{"compound": "InB2N3", "space_group": "C2/m, No. 12", "method": "DFT (PBEsol)", "calculated band gap E_g [eV]": 0.15}
{"compound": "La2CoSiO6", "space_group": "P4/mmm, No. 123", "method": "DFT (PBEsol)", "calculated band gap E_g [eV]": 0.00}
{"compound": "TiSiO4", "space_group": "Cmmm, No. 65", "method": "DFT-LDA", "calculated band gap E_g [eV]": 1.03}
{"compound": "AlTaO4", "space_group": "Pbcn", "system": "+0.5% biaxial strain in the (010) plane", "method": "DFT (PBEsol)", "calculated band gap E_g [eV]": 3.31}